Calculated properties

interstitial H in amorphous In2O3 (in cells of 150 atoms), mean across sites by r²SCAN (remark: a learned potential made the glass; not checked against measurements) → minimum activation energy for a single proton jump to another O, charge state +1 0.76 eV
the aqueous cleavage of the Ti-O bond of Ti(OH)3-OTi(OH)3 (a cluster model of TiO2) by H3PO4, 2 further explicit waters, etchant at 1 mol/L, a path on which the metal first binds the new group by PBE0-D3(BJ)/SMD//B3LYP-D4 (remark: this method missed its lab check; the change with temperature is unreliable; B3LYP-D4 and ωB97M-V disagree, so the saddle may be misplaced; the metal has fewer neighbors than in many solids, so may react far more easily than its film; the metal may hold too few waters; ωB97M-V's barriers on metals are below measured ones; forms with a further bridge, which can be much lower, were left out) → log10 of the pseudo-first-order Eyring rate constant per bond in s⁻¹ at 80 °C and 1 mol/L etchant 4.7, log10 of the pseudo-first-order Eyring rate constant per bond in s⁻¹ at 160 °C and 1 mol/L etchant 6.3
amorphous In-Ga-Zn-O (In:Ga:Zn = 4:2:3), Zn atom (neighbours O at 1.91, 1.97, 1.99 and 2.00 Å; nearest metal Ga at 2.97 Å; 3.87 Å from the defect) at an O vacancy holding one H (charge 0; as H on metal; the missing O was bonded to 1 In, 1 Ga and 1 Zn; nearest metals Ga at 2.1 Å, Zn at 2.2 Å, In at 2.5 Å, Zn at 3.0 Å and Zn at 3.5 Å) by LAK on r2SCAN geometries (remark: a learned potential made the glass; it may ionize in a larger cell; this form is never the stable one in HSE06) → s contribution to the local spin moment in the PAW sphere 0.003 electrons, on-site p spin magnetisation within the PAW radius 0.004 electrons, n_d↑ − n_d↓ in the atom's PAW sphere 0.002 electrons
amorphous indium gallium oxide with an atomic In:Ga ratio of 1:5, H atom (neighbours Ga at 1.54 Å (which has 3 O), In at 2.43 Å (3 O); nearest O at 2.62 and 2.68 Å) at an O vacancy holding one H (charge -1; as H on metal; the missing O was bonded to 1 In and 2 Ga; nearest metals In at 1.8 Å, Ga at 2.0 Å, Ga at 2.2 Å, Ga at 3.3 Å and Ga at 3.5 Å) by LAK on r2SCAN geometries (remark: such values missed their lab check, which had only other elements; a learned potential made the glass; metals trap two of the electrons, and in HSE06 such forms are almost never as stable as charge +1) → ²H QCC (C_Q) 0.084 MHz, electric field gradient asymmetry parameter 0.12
HfSSe (S/Hf/Se, bottom to top) atop monolayer SnS₂, AbC BaC stacking, stacking notation starts at the bottom, capitals mark anions, common in-plane lattice imposed on the layers by optB86b-vdW (remark: not checked against measurements) → theoretical band gap 0.48 eV
perovskite phase of BaTiO₃, (001) epi layer, fully strained to LaNiO₃, sp. gr. P4mm by r2SCAN+rVV10 (remark: not checked against measurements) → theoretical band gap 2.33 eV
reaction CH₃* → CH₂* + H* on Si-terminated PtSi(011) (axes b < a < c) precovered with 15.8 Si per nm², surface cell area 1.58 nm² by r2SCAN+rVV10//rev-vdW-DF2 (remark: the same calculation in rev-vdW-DF2 missed its lab check on clean surfaces' barriers; the surface itself rearranges; the layer rearranges into a lower form than its reference; an adsorbed state may be short-lived; the barrier may be too high, as the path starts above the reactants' lowest state; the search may have missed a lower arrangement of the layer) → E_a,rev (from separately adsorbed products) 2.24 eV
rutile GeO2 [P42/mnm], Pd on Ge's site, charge -1, spin 1/2, about C2h symmetry by DD-PBE0 on HSE06 geometries → total germanium spin population 0.02 electrons, total oxygen spin population 0.31 electrons, total palladium spin population 0.67 electrons
Cl-exchanged Ge(111):H (one H per top Ge atom) with 4.8 H per nm² converted to Cl, reaction H(surface) + 1/2 Cl2(g) → Cl(surface) + 1/2 H2(g), 1.25 nm² surface cell by RPBE//r2SCAN+rVV10 (remark: r2SCAN+rVV10 missed its lab check on metals) → mean ΔE_rxn from zero up to this coverage -1.36 eV
amorphous In-Ga-Zn oxide (In:Ga:Zn = 1:4:1), In atom (with a share of the trapped electrons; neighbours O at 2.08, 2.11, 2.26 and 2.34 Å; nearest metal Ga at 2.62 Å; 5.64 Å from the defect) at interstitial H (charge -1; as a hydroxyl; nearest metals Zn at 2.4 Å, Ga at 2.4 Å, Ga at 2.4 Å, Ga at 2.5 Å and Ga at 2.7 Å) by LAK ΔSCF on r2SCAN geometries (remark: not checked against measurements; a learned potential made the glass; metals trap two of the electrons, and in HSE06 such forms are almost never as stable as charge +1; includes a lasting rearrangement of the glass; without the cell's charged background, about 0.2 eV higher per unit of positive charge) → In 3d core-level binding energy shift relative to the In average in the defect-free film -0.63 eV
monoclinic HfO2 [P21/c], In on Hf's site next to Nb on Hf's site, charge -1, spin 1/2, about C1 symmetry, nucleus: In with 7 O at 2.12 to 2.39 Å, part of the defect, 3.84 Å from the atom with the most spin by r2SCAN on HSE06 geometries → e²Qq/h of ¹¹⁵In -68.7 MHz, net unpaired spin inside the atomic Voronoi polyhedron 0.005 electrons
In on Al's site near the interface of Al2O3 on As-terminated In0.5Ga0.5As(001), 0.2 Å into the amorphous Al2O3 from interface 1, the upper As-terminated (001) face of In0.5Ga0.5As against Al2O3, at a site bonded to 1 As + 4 O by HSE (remark: one site in one model; one charge is only metastable; the glass itself may hold the carrier; includes a wider rearrangement of the stack; not converged with the cell's size; this method missed its lab check; includes rebonding) → vertical transition level relative to the valence band maximum of In₀.₅Ga₀.₅As, q = -1 → -2 1.01 eV, lattice relaxation energy following the vertical -1 → -2 transition 0.40 eV, ΔQ (-1/-2) 6.8 amu^½ Å